Computed values

Ni3Fe2(SeO3)6·2H2O [P-1, #2]
functional: r²SCAN+U+rVV10
theoretical monolayer Eg,dir − Eg: 0.00 eV
isolated-layer ionization energy IE (work function if metallic): 6.12 eV
vacuum level difference across the freestanding monolayer: 0.00 eV
theoretical band gap shift of the free-standing single layer relative to the bulk: 0.05 eV
net magnetic moment per unit area of a freestanding monolayer: 0 μB per nm²

Hf6FeGa2 [P-62m, #189]
functional: r²SCAN
total magnetic moment per atom: 0.00 μB/atom

antifluorite Mg2Ge [Fm-3m]
functional: r²SCAN
ρ: 3.12 g cm⁻³
decomposition energy (negative if stable): -101 meV per atom
E_coh: 2.79 eV per atom
experiment: density = 3.08 g/cm³ (antifluorite)

δ′-strontium metasilicate
functional: diffusion Monte Carlo on cohesion (with LDA's fixed nodes, against r²SCAN)
cohesive energy correction ΔE_coh from diffusion quantum Monte Carlo: -0.04 eV per atom